r2SCAN meta-GGA predicts that Zr_Hf–H_i in monoclinic HfO2 (space group P21/c, No. 14) (net spin 1 μB at charge 0 and 0 μB at charge -1, in a metastable form at charge -1) (remark: one charge is never the lowest (negative U); one charge would lose its carrier to a band; the host also self-traps holes; such energies were too low in their lab check) has a vertical emission energy if radiative (hole capture at charge -1) of 4.05 eV.